Simulation summary

[r2SCAN+rVV10] N (R-3c): occupation n_2p per N atom = 3.0, barycentre of the filled part of the N 2p band referenced to the valence band edge Ev = -1.58 eV
[r²SCAN] BaNi2Ga9 (#191): absorptive part of the interband relative permittivity at 3 eV = 15, absorptive part of the interband relative permittivity at 5 eV = 6.8
[r²SCAN] Li6CuF8 (#139): ab-plane hole mass = 18 mₑ, hole effective mass along the c axis = 7.2 mₑ
[r2SCAN+rVV10] RbP5 (#26): effective hole mass parallel to a = 2.1 mₑ, hole effective mass along the c axis = 2.4 mₑ, hole mass along the b-axis = 15 mₑ
[r²SCAN] La2MgPt3Ga4 (#115): C11 = 145 GPa, C12 = 80.3 GPa, C13 = 94.0 GPa, C33 = 149 GPa, C44 = 46.9 GPa, C66 = 19.9 GPa
[r²SCAN] Sr2Pd4Sn3 (Cmce): DOS at the Fermi level (SOC included) = 0.43 per eV per atom
[r²SCAN] LuCoC (#131): DOS-weighted average of E − EF over occupied C 2p states = -3.67 eV
[r²SCAN] Sc6Zr2O (#12): average net Bader charge per Zr atom = -1.37 e, average net Bader charge per O atom = -1.57 e